DFT results

1. Br-covered Ir(100) at a coverage of 0.9 Br atoms/nm², starting from the clean surface, reaction Br(g) → Br(surface), 1.18 nm² surface cell: RPBE//r2SCAN+rVV10 (remark: r2SCAN+rVV10 missed its lab check) mean reaction energy between zero coverage and this coverage -2.58 eV
2. germanium (111) surface, fully chlorine-terminated with one Cl per top Ge atom, after adsorbing 1.6 Cl per nm², reaction HCl(g) → Cl(surface) + 1/2 H2(g), 1.25 nm² surface cell: RPBE//r2SCAN+rVV10 (remark: r2SCAN+rVV10 missed its lab check on metals; a rebuilt layer, which a real surface needn't reach) mean reaction energy between zero coverage and this coverage 0.75 eV